DFT results

Crystal & Symmetry & Case & Theory & Remark & Result \\
\hline
WC-type NbN & P-6m2 & - & MS-B86bl & - & DOS near E$_F$ (about ±0.4 eV) 0.140 states/eV per atom \\
Li$_4$O$_5$Se & C2/c & (001)-oriented surface, 3.9 Å film & DFT-PBEsol & - & γ$_{surf}$ 0.68 J m-2 \\
KHTeOF4 & P21 & neutral F vacancy (site 3 of 4), 32-atom cell & r2SCAN0 & doubtful & computed largest eigenvalue gap in the neighborhood of the Fermi level 3.385 eV \\
K3YCl6 & R-3 & - & DFT-PBEsol & - & incompressibility 16 GPa \\
BiIrSb & P2$_1$/c & - & DFT-HSE06 & doubtful: the gap is so narrow that the bands may be inverted & orientationally averaged effective hole mass (harmonic average) 0.206 mₑ \\
C$_2$Nb$_2$Ta & R-3m & - & DFT-PBEsol & - & DOS near E$_F$ (about ±0.2 eV) 0.375 states/eV per atom; G$_H$ 141.7 GPa; isotropic Young's modulus in the Voigt–Reuss–Hill (VRH) scheme 360.9 GPa; elastic modulus C$_{11}$ 491.4 GPa; elastic modulus C$_{12}$ 117.6 GPa; elastic modulus C$_{13}$ 179.0 GPa \\
ordered Mo$_2$As$_{2.5}$P$_{0.5}$ & Cm & - & DFT-r2SCAN & - & formation energy -0.29 eV atom⁻¹ \\
In$_2$SeTi$_6$ & Fm-3m & - & MACE-MPA-0+D3(BJ) (machine-learned potential) & - & G$_H$ 38.90 GPa; isotropic Young's modulus in the Voigt–Reuss–Hill (VRH) scheme 105.4 GPa; elastic modulus C$_{11}$ 150.4 GPa; elastic modulus C$_{12}$ 105.9 GPa; elastic modulus C$_{44}$ 56.52 GPa; highest phonon frequency at q = 0 for the cell used in the calculation 342.6 cm^-1 \\
AlBiO$_3$ & P4mm & Hg-on-Al substitution, 1 in 8 & r2SCAN+D3(BJ)-ATM & - & substitutional energy 9.29 eV \\
CsLiHgSe2 & Cmme & Cu substituting for Hg, 1 in 6 & DFT-r2SCAN & - & length of lattice vector a 6.390 Å; b-axis length 14.79 Å; lattice parameter c 6.397 Å; doped-site bond distance d$_{avg}$, averaged over the 2 nearest neighbours 2.226 Å; relative change in volume per atom -1.943 % \\
ordered BaGe$_3$Te$_{3.5}$Se$_{0.5}$ & Cm & - & DFT-HSE06 & doubtful: it includes the strain energy of another functional's geometry & formation energy -0.49 eV atom⁻¹ \\
ordered In$_{0.5}$Ga$_{0.25}$Al$_{0.25}$Te & C2 & (100)-oriented surface, 10.5 Å film & DFT-HSE06 & doubtful: the cells may differ in a second way, such as a distortion that only some of them made, so their differences needn't come from the stated change & computed smallest direct gap 0.899 eV \\
AgAlY & P-62m & (10-10)-oriented surface, 12.4 Å film & WC & - & DOS near E$_F$ (about ±0.2 eV) 0.719 states/eV per atom \\
Au$_5$Mg$_4$Y & P4/mmm & - & DFT (LDA) & - & DOS near E$_F$ (about ±0.4 eV) 0.385 states/eV per atom \\
wolframite-type InVO4 & P2/c & W substituting for V, 1 in 4 & r2SCANh & - & computed largest eigenvalue gap in the neighborhood of the Fermi level 2.055 eV; computed HOMO-LUMO gap 0.552 eV; net μ$_{spin}$ per cell 1 μB; maximum local spin moment 0.673 μB \\
BaMgB2O5 & C2 & Rb substituting for Ba, 1 in 6 & PET-OMat-S (machine-learned potential) & - & substitutional energy 3.36 eV \\